Calculated properties

LDA run on ScAuSn in P63/mmc, no. 194 (remark: doubtful: it includes the strain energy of another functional's geometry) finished: ΔH_f = -0.68 eV per atom